{"compound": "gaseous Ir(NMe2)⁺", "system": "doublet, cation of: (dimethylamido)iridium", "method": "ωB97X-D3(BJ)", "remark": "a ground state's spin is unsure", "Ir-N distance [Å]": 1.768}
{"compound": "gaseous Ir(N2)", "system": "name: (dinitrogen)iridium", "method": "ωB97X-D3(BJ)", "Ir-N distance (center to ligand) [Å]": 1.835}
{"compound": "transition state of the gas-phase silylation Ir(Me-amd)(CO)2 + SiH4 → Ir(SiH3)(CO)2 + HMe-amd", "system": "singlet path, step 2 of 2; HMe-amd: N,N'-dimethylacetamidine, Me-amd: N,N'-dimethylacetamidinate", "method": "ωB97X-D3(BJ)", "Ir-N distance (bond that the reaction breaks) [Å]": 2.05, "Ir-N Mayer bond order (bond that the reaction breaks)": 0.58, "H-Si distance (bond that the reaction breaks) [Å]": 2.03, "H-Si Mayer bond order (bond that the reaction breaks)": 0.21, "Ir-Si distance (bond that the reaction forms) [Å]": 2.35, "Ir-Si Mayer bond order (bond that the reaction forms)": 0.93}
{"compound": "gas-phase protolysis Ir(acac)(cod) + N2H4 → Ir(NH2NH)(cod) + Hacac", "system": "Hacac: acetylacetone (enol), acac: acetylacetonate, cod: 1,5-cyclooctadiene", "method": "ωB97X-D3(BJ)", "Ir-N distance (new bond in the first product) [Å]": 2.01, "Ir-N Mayer bond order (new bond in the first product)": 1.26, "Hirshfeld charge on the Ir in the first product [e]": 0.14, "H-O distance (new bond in the second product) [Å]": 1.01, "H-O Mayer bond order (new bond in the second product)": 0.86}
{"compound": "gaseous Ir(NMe2)", "system": "name: (dimethylamido)iridium", "method": "ωB97X-D3(BJ)", "Ir-N distance [Å]": 1.849}
{"compound": "the product complex of the gas-phase silylation Ir(Me-amd)(CO)2 + SiH4 → Ir(SiH3)(CO)2 + HMe-amd", "system": "singlet; HMe-amd: N,N'-dimethylacetamidine, Me-amd: N,N'-dimethylacetamidinate", "method": "ωB97X-D3(BJ)", "Ir-N distance (bond that the reaction breaks) [Å]": 2.12, "Ir-N Mayer bond order (bond that the reaction breaks)": 0.44, "H-Si distance (bond that the reaction breaks) [Å]": 3.19, "H-Si Mayer bond order (bond that the reaction breaks)": 0.00, "Ir-Si distance (bond that the reaction forms) [Å]": 2.42, "Ir-Si Mayer bond order (bond that the reaction forms)": 0.84}